Compound, Symmetry, Case, Theory, Remark, Result
indium(III) phosphide, -, "In vacancy, charge -1, spin 1, about C2v symmetry, nucleus: In with 4 P at 2.56 Å, 4.8 Å from the atom with the most spin, mean of 6 alike", r²SCAN on HSE06 geometries, "a lower, rearranged state exists; the ground state is unsure", net spin on the atom (in its Voronoi cell) -0.001 electrons
amorphous Si3N4 with one added Ni atom, -, "q = -1, E_F = E_g/2 above the VBM, average of the lowest-energy sites of all cells", r2SCAN, not checked against measurements; a learned potential made the glass; the guest binds to a flaw of the glass in some cells; charge or spin leaves the guest in some cells, solution energy (against bulk Ni) 1.48 eV; solution energy (against a free Ni atom) -3.12 eV
Zr-doped rocksalt GaN with Zr on 6.25% of cation sites and charge-compensating cation vacancies on 2.08%, -, "zero external stress, random alloy modelled by one Ga44Zr3N48 SQS", r²SCAN+rVV10, this method missed its lab check, energy relative to the wurtzite phase 717.5 meV per formula unit
reaction Ir(C2H4)2Cp(g) + 9 NH3(g) → Ir(s) + 9 HCN(g) + 31/2 H2(g), -, -, CCSD(T) with measured sublimation enthalpies, -, reaction enthalpy at 298 K 14.35 eV
oxygen vacancy near the a-SiO2/a-InGaZnO4 interface, -, "5.9 Å into the amorphous SiO2 from interface 2, total charge 0, reaction: Si-Si + H2 → Si-H + H-Si", RPBE, one path at one site in one model; may include a change elsewhere in the stack; not checked against measurements, energy of the initial state relative to the neutral site alone and H2 in the gas 0.21 eV; energy of the transition state relative to the neutral site alone and H2 in the gas 2.84 eV; energy of the final state relative to the neutral site alone and H2 in the gas 1.03 eV
HfO2 on Si(001), -, mean line of the regular Si atoms inside the Si in a stack, PBEsol ΔSCF on HSE06 geometries, one small model of the interface, "core-level Si 2p binding energy (from the valence band maximum of Si, calibrated to one measured line) 99.63 eV"
InGaZnO4, P2/m, "Mn on Ga's site, with its cations ordered, in its lowest form at each charge", DD-r²SCAN, the supercell may bias an open shell's anisotropy; not checked against measurements, "lowest principal value of the elastic dipole (positive if it expands the crystal) (charge -1, Fermi level at the valence band top) 3.4 eV; middle principal value of the elastic dipole (positive if it expands the crystal) (charge -1, Fermi level at the valence band top) 6.9 eV; highest principal value of the elastic dipole (positive if it expands the crystal) (charge -1, Fermi level at the valence band top) 10.3 eV"
hexagonal Li2 Ni12 P7, P-6, r2SCAN-relaxed structure, LAK + Boltzmann transport with a constant mean free path, not checked against measurements, "transverse orbital magnetoresistance Δρ/ρ (averaged over three axes, with field times mean free path at 100 T nm) 2.2 %; transverse orbital magnetoresistance Δρ/ρ (averaged over three axes, with field times mean free path at 1000 T nm) 66 %; longitudinal orbital magnetoresistance Δρ/ρ (averaged over three axes, with field times mean free path at 100 T nm) 1.1 %; longitudinal orbital magnetoresistance Δρ/ρ (averaged over three axes, with field times mean free path at 1000 T nm) 23 %"
gaseous SbH2⁺, -, "singlet, cation of: antimony dihydride", ωB97X-D3(BJ), -, Sb-H distance (center to ligand) 1.698 Å; H-Sb-H angle 91 degrees
the hcp Ti(0001) / L12 Al3Sc(111) junction, -, "listed from the bottom up, matched at 4:1 surface cells, strained by up to 0.8%, close-packed rows parallel", r2SCAN, this method missed its lab check; an idealized interface, work of adhesion (between the lower Ti and the upper Al3Sc) 3.33 J/m²
amorphous SiO2 with 4.1 Si-CH3 groups/nm², -, "surface C atom (bonded to 3 H, and to C of the adsorbate; 0.1 Å above the adsorbate-free surface's top heavy atom) beside reacted hexafluoroacetylacetone (enol) (turned into C6H5F6O2 (with CH3 from the slab, on Si)), θ = 0.69 nm⁻²", HSE06 ΔSCF on r²SCAN+rVV10 geometries, "its lab check passed, but had no case like this; one small patch, and a learned potential made the glass; other products may be lower", "core-level C 1s binding energy (from the vacuum level of the adsorbate-free surface, calibrated to one measured line) 290.14 eV"
amorphous Al2O3 with 7.2 OH per nm², -, "surface Al atom (bonded to 5 O, and to F of the adsorbate; 1.8 Å below the adsorbate-free surface's top heavy atom) beside intact adsorbed SF4, coverage 0.90 per nm²", r²SCAN ΔSCF on r²SCAN+rVV10 geometries, "its lab check passed, but had no case like this; one small patch, and a learned potential made the glass; the surface is metastable, as it has a lower form; partly dissociated, with a bond stretched by over 18%; its calibration, in a metal, may not carry over; at best metastable, as a reacted form is lower", "core-level Al 2p3/2 binding energy (from the vacuum level of the adsorbate-free surface, calibrated to one measured line) 80.04 eV"
the aqueous equilibrium [BF(OH)2(H2O)] ⇌ [BF(OH)3]⁻ + H⁺, -, -, ωB97M-V/SMD//B3LYP-D4 with 12 explicit outer waters, this method missed its lab check; the method's mean absolute error on like measurements is 1.6 log units, pKa at 25 °C 3.3; standard Gibbs energy of reaction at 25 °C 18.9 kJ/mol
m-hafnium dioxide, -, "Tc-on-Hf substitution, total magnetic moment 1 μB for q = -4 and 0 μB for q = -5", HISS, one charge is never the lowest (negative U); such values missed their lab check, "relaxation energy (charge -4, from the geometry of charge -5) 0.93 eV; Huang Rhys factor (charge -4, from the geometry of charge -5) 24; effective phonon energy (charge -4, along the -4/-5 configuration coordinate) 32 meV; relaxation energy (charge -5, from the geometry of charge -4) 0.90 eV; Huang Rhys factor (charge -5, from the geometry of charge -4) 23; effective phonon energy (charge -5, along the -4/-5 configuration coordinate) 32 meV"
amorphous Si3N4 with 4.3 NH2 and 4.3 NH per nm², -, "reaction [CO2]H* + RuO4 → [CO2]ORuO2(OH)* at a full inhibitor layer of HCOOH (bound by HCOOH + NH2* → CHO2* + NH3; 4.3 per nm²), less one molecule per cell,, 1.16 nm² cell, gas at 10 Pa", transition-state theory on optB88-vdW//r²SCAN+rVV10, not checked against measurements; its edge-sharing tetrahedra may be unusually reactive; one patch of a glass that a learned potential made; the slab has a lower form; with estimated vibrations, "log10 of the net rate per site in s⁻¹, ignoring competing reactions (150 °C) 0.1; log10 of the net rate per site in s⁻¹, ignoring competing reactions (250 °C) 0.2; log10 of the net rate per site in s⁻¹, ignoring competing reactions (350 °C) 0.1"
pristine W(110) compared to a-SiO2 with a surface OH density of 4.1 per nm², -, "initial uptake of tetrakis(ethylmethylamido)hafnium after the inhibitor bis(dimethylamino)dimethylsilane (100 Pa; a layer with a one-molecule gap in each cell wherever it stays), at 10 Pa precursor", transition-state theory on optB88-vdW//r²SCAN+rVV10 (no better than guessing on published processes), "r2SCAN+rVV10 missed its lab check on sticking probabilities; first steps on ideal surfaces, not a film's selectivity; one patch of a glass that a learned potential made; the slab has a lower form; this approach missed its lab check on selectivity; uptake on SiO2 may be too high", log10 of the uptake rate on W(110) over that on SiO2 (150 °C) 0.0; log10 of the uptake rate on W(110) over that on SiO2 (250 °C) 0.0; log10 of the uptake rate on W(110) over that on SiO2 (350 °C) 0.1